Computed values

r²SCAN gives a neutral Rb interstitial in ScRbTe₂ (P6₃/mmc) (vs. pure elements, 32 atoms/cell) a defect formation enthalpy ΔH_f of 1.42 eV.
r²SCAN gives WP₂(100) (Cmc2₁) (6.3 Å thick film) a mean nearest-neighbor separation of 2.260 Å, a film thickness t from the outermost nuclear positions of 5.222 Å and a minimum nearest-neighbour distance of 2.163 Å.
r²SCAN gives the neutral In vacancy (site 2 of 2) in In₂NiTe₄ (I-4) (35-atom supercell) a density of states within about 0.4 eV of the Fermi energy of 0.715 states/eV per atom.
PBEsol predicts that Fe2PtNi9 (Cmmm) has a net magnetic moment μ of 0.94 μB/atom.
PBEsol predicts that GaFeMnMo(110) (F-43m) (4.1 Å thick film) has an electron work function of 4.84 eV.
HSE06 predicts that the neutral Mg vacancy (4-fold site) in Mg₃Si₂ (P4/mbm) (40-atom supercell) has a density of states within about 0.4 eV of the Fermi energy of 0.228 states/eV per atom.
HSE06 predicts that a K-on-Ba substitution in AuMgBa (P-6m2) (1 out of 8) (remark: doubtful: it includes the strain energy of another functional's geometry) has a substitution energy of 0.82 eV.
HSE06 predicts that a neutral P vacancy in BaPd8P2 (C2/m) (33-atom cell) has a density of states within about 0.4 eV of the Fermi energy of 0.348 states/eV per atom.